DFT results

crystal  symmetry  system  method  remark  density of states within about 0.2 eV of the Fermi level [states/eV per atom]
BiSb3Te6  Imm2  (100) surface, 8.7 Å film  DFT-r2SCAN  doubtful  0.305
monoclinic Sr2ZnAl3(010) surface  #8  9.4 Å film  OFR2  -  0.719